DFT results

Task: estimate the r2SCAN meta-GGA result for the GdRh(221) surface in Pm-3m, no. 221.
Answer: surface energy 1.3 J m-2